First-principles data

At the PBEsol level, the band of the Si-Si stretch of SiH3 bonded to Si (mixed with the motion of the slab's own bonds; one mode per cell) at the reacting site after the step Si2H6(g) → Si2H5* + H* (at the two atoms of one dimer (bare Si and bare Si)) on clean Si0.5Ge0.5(001)-2×1 (A_cell = 2.5 nm²) (remark: the product may have lower forms) shows a harmonic vibrational frequency of 403 cm-1.
At the HSE06 (partly with r²SCAN force constants) + T-matrix and Boltzmann transport level, an I-for-C substitution (I_C) in 3C-silicon carbide (defect charge +1, carrier-phonon scattering not included) (remark: the same calculation in r2SCAN missed its lab check on dopants that give free carriers; the defect's scattering is probably a little low; may not be converged in the phonon mesh; from a small supercell, whose images affect the defect strongly) shows a defect density required to reduce the lattice thermal conductivity by 10% at room temperature of 2.1e+18 cm^-3 and a defect density required to reduce the lattice thermal conductivity by 50% at room temperature of 3.8e+19 cm^-3.
At the rev-vdW-DF2 level, the reaction cyclo[CH(SiCl3)CHCHCHCH]* → cyclo[CH(SiCl2)CHCHCHCH]* + Cl* on Si/Ti-terminated C54-TiSi2(131) (axes a < b < c) (remark: not checked against measurements) shows a ΔE_r (each adsorbed species calculated separately) of -2.09 eV.
According to LAK, Cu2Lu (Imma) (remark: not checked against measurements) has a ballistic-limit conductance per cross-sectional area, current crossing the (001) plane of 0.557 ×10¹⁵ S/m², a ballistic-limit conductance per cross-sectional area, current crossing the (100) plane of 0.800 ×10¹⁵ S/m², a ballistic-limit conductance per cross-sectional area, current crossing the (010) plane of 0.562 ×10¹⁵ S/m², a ballistic-limit conductance per cross-sectional area, current crossing the (110) plane of 0.792 ×10¹⁵ S/m², a ballistic-limit conductance per cross-sectional area, current crossing the (101) plane of 0.745 ×10¹⁵ S/m² and a ballistic-limit conductance per cross-sectional area, current crossing the (011) plane of 0.563 ×10¹⁵ S/m².
At the r2SCAN level, a Si dangling bond (backed by three Si, a centre of the Pb family) near the interface of SiO2 on Si(001) (model 3) (0.9 Å into the Si from interface 1, total charge 0, reaction: Si-H + HCl → Si-Cl + H2) (remark: one path at one site in one model; only H's modes are counted; not checked against measurements) shows a ΔZPE of the forward barrier for H of -0.067 eV, a zero-point vibrational energy (ZPVE) correction to the forward barrier height, deuterium case of -0.047 eV, a zero-point energy correction to the reverse barrier for hydrogen of -0.026 eV, a ZPE correction to the reverse activation energy (D) of -0.018 eV, a zero-point energy contribution to ΔE of reaction, with hydrogen of -0.041 eV and a zero-point vibrational energy (ZPVE) correction to the energy of reaction, deuterium case of -0.029 eV.
According to r2SCAN, a Ga-for-Sn substitution (Ga_Sn) in ordered inverse spinel zinc orthostannate (P4122) has a Bader charge of the Ga atom in charge state +1 of 1.99 e, a Bader charge of the Ga atom in charge state 0 of 1.99 e and a Bader charge of the Ga atom in charge state -1 of 1.98 e.
According to PBEsol on HSE06 geometries, a Ru-for-Ti substitution (Ru_Ti) in rutile titania (P42/mnm) (charge +3, spin 1/2, about Cs symmetry, nucleus: Ru with 6 O at 1.74 to 2.13 Å, part of the defect and with the most spin) has a local spin population from Voronoi analysis of 0.596 electrons.
According to DD-r²SCAN, Hf on Al's site next to a vacancy of N in wurtzite AlN (P63mc) (net spin 1 μB at charge +3 and 0 μB at charge +2) (remark: the pair isn't bound at some charges; such values missed their lab check) has a vertical PL energy, conduction band electron captured by the defect at q = +3 of 4.52 eV and a vertical photoionization energy for hole emission from charge state +3 of 2.13 eV.
According to r²SCAN+rVV10//rev-vdW-DF2, the transfer of one hydrogen atom from SiH3Cl* to the surface, leaving SiH2Cl*, on CoSi(100) (Co/Si-terminated, 4.3 preadsorbed PF3/nm²) (lateral cell area: 1.17 nm²) (remark: not checked against measurements; it may split as it lands; the slab's lower magnetic state isn't used) has a ΔE_r (each adsorbed species calculated separately) of -0.03 eV.
At the rev-vdW-DF2//r²SCAN+rVV10 level, the reaction O-Sb(NMe2)2* + H2O → O-Sb(NMe2)(OH)* + HNMe2 (co-reactant's ligand exchange; following O-H* + Sb(NMe2)3 → O-Sb(NMe2)2* + HNMe2; the grafted Sb is bonded to one O of the surface) on SiO2(101) surface (α-cristobalite) bearing 4.9 OH/nm² as single silanols (lateral cell area of 1.63 nm²) (remark: r2SCAN+rVV10 missed its lab check on barriers; a higher saddle may lie on the way; other bonds change too; the saddle covers only a later part of the step) shows an energetic span of the reaction path, desorption included (largest rise from any state to a later one) of 0.42 eV.
According to ωB97X-D3(BJ), the transition state of the gas-phase ligand exchange RuOF4 + TiCl4 → RuOClF3 + TiCl3F (singlet path) has an imaginary-mode wavenumber (magnitude) of 269 cm-1 and a total Hirshfeld charge of the reactant 1 fragment of 0.09 e.
According to rev-vdW-DF2, SiHCl2 adsorbed on Si-terminated tetragonal WSi2(112) precovered with 4.0 N(CH3)2 per nm² (1.24 nm² cell) has a nearest-neighbor distance from adsorbate Si to surface Si of 2.37 Å, a largest Cl-Si bond length inside the adsorbate of 2.10 Å and a d(Si–H) in the adsorbate of 1.49 Å.
According to HSE06, a V_O–F pair near the monoclinic HfO2(001)/amorphous SiO2 heterointerface (at a depth of 2.0 Å in amorphous SiO2 from interface 1) (remark: one site in one model; a nearby site is lower; a lower state of another sort isn't counted; not checked against measurements) has a binding energy (positive if bound) relative to a free F atom (Fermi level at the CBM of monoclinic HfO2) of 7.00 eV.
According to PBEsol, Cu/Cu(1 ML)/Pt(111) with the overlayer pseudomorphic, single adatom (remark: the same calculation in r2SCAN+rVV10 missed its lab check on metal adatoms; the added element's arrangement is assumed) has an adsorption energy referenced to the isolated gas-phase atom (negative if bound) of -3.264 eV.
According to LDA on r²SCAN+rVV10 geometries, a shorted PbZr0.5Ti0.5O3-based FeCAP (P4mm phase, (001) orientation) with Cu(001) electrodes (16 cation planes thick, ending in (Zr,Ti)O2 below and PbO above, ordered alloy, fcc Cu strained to fit the film, single domain, polarized away from the top interface) (remark: not checked against measurements; an interface reacted; a band edge may be pinned at the Fermi level) has an electric field across the film thickness (negative when opposing the polarisation) of -2.1 MV/cm.
According to LAK on r²SCAN geometries, an In atom (bonded to 6 O; 2.99 Å from the defect) at interstitial H (charge -1; as a hydroxyl; nearest metals Ga at 2.5 Å, In at 2.7 Å, In at 2.8 Å, In at 3.0 Å and In at 3.1 Å) in amorphous oxide of In and Ga in the atomic ratio 2:1 (remark: such values missed their lab check, which had only other elements; a learned potential made the glass; it may ionize in a larger cell; metals trap two of the electrons, and in HSE06 such forms are almost never as stable as charge +1; includes a lasting rearrangement of the glass) has a C_Q(¹¹⁵In) of 314 MHz.
At the HSE06 level, an I-for-Te substitution (I_Te) in 2H-molybdenum ditelluride (P63/mmc) (remark: this method missed its lab check) shows a transition level ε(+/0) measured from the VBM of 0.78 eV, a transition level ε(+/0) measured down from the CBM of 0.43 eV, a transition level ε(0/-) measured from the VBM of 1.07 eV and a transition level ε(0/-) measured down from the CBM of 0.14 eV.
At the r2SCAN level, planar-constrained hexagonal h-AlN with 8.33% of the cations replaced by Be and 8.33% by Hf (relaxed lattice parameters and positions (zero stress), one Al40Be4Hf4N48 SQS, no configurational averaging) (remark: the same calculation in HSE06 missed its lab check) shows a calculated energy gap (counting any defect levels) of 2.69 eV.
According to r²SCAN+rVV10, the etch step (*Si)(*SiH)2SiCl + HF(g) → (*Si)(*SiH)SiClF + *SiH2 (HF breaking the Si-Si chain bond) on Si(110) surface with each topmost Si atom bonded to one H atom (1.25 nm² slab model) has a Si-F distance at the transition state (a bond that the reaction forms) of 1.94 Å, a Si-H distance at the transition state (a bond that the reaction forms) of 1.69 Å, a fluorine–hydrogen separation in the transition state for the bond that breaks of 1.31 Å, a scissile Si–Si bond length in the transition-state geometry of 2.66 Å and a lower limit on the imaginary-mode frequency ν_i at the saddle point of 881 cm-1.
At the harmonic transition-state theory on rev-vdW-DF2 level, the reaction Ru(PhEt)(chd)* → Ru(chd)* + PhEt* on Ru(0001) precovered with 3.8 NH per nm² (1.59 nm² cell, PhEt: ethylbenzene, chd: 1,3-cyclohexadiene) (remark: this method missed its lab check on clean surfaces' barriers; any barrier to entering the layer is left out; may be too fast, as any rise to the separated fragments isn't counted) shows a log10 of the unblocked reaction probability per gas-surface encounter at 300 °C (no blocking by the layer) of -3.2.
According to ωB97M-V//ωB97X-D3(BJ), the product complex of the gas-phase ligand exchange Mo((CH3)3CN)2(N(CH3)2)2 + AlH3 → MoH((CH3)3CN)2(N(CH3)2) + AlH2(N(CH3)2) (multiplicity = 1) (remark: not checked against measurements) has a 298 K enthalpy referenced to the isolated reactants of -221.5 kJ mol⁻¹.
According to r2SCAN, an O atom (bonded to 3 In and 1 Zn at 1.95 to 2.54 Å) in amorphous phase of In-Ga-Zn-O with 3:2:1 cation stoichiometry (no defects, quench #3) (remark: such values missed their lab check; a learned potential made the glass) has a ¹⁷O quadrupole coupling C_Q (eQV_zz/h) of 1.69 MHz and an EFG asymmetry parameter η of 0.70.
According to RPBE at r²SCAN's lattice, the N-vacancy pair (N_Se–Vac_Se) in cubic zinc(II) selenide (charge +1, Cs symmetry, local vibrational mode: the 3rd highest of 4, mainly a stretch of Zn-N) (remark: the structure may be metastable in r2SCAN) has an ω_harm (64-site cell, 1 k-point) of 490 cm-1.
At the HSE06 level, missing O atom with N added, near the boundary of amorphous ZrO2 on amorphous Al2O3 (at a depth of 0.1 Å in amorphous Al2O3 from interface 1) (remark: one site in one model; includes a wider rearrangement of the stack; a lower structure may be missing; the passivant doesn't stay bonded at the defect; an unsure charge correction; its depth differs with its charge; not checked against measurements) shows a dissociation energy for release of a free N atom, E_F = E_VBM of a-ZrO2 of 5.14 eV.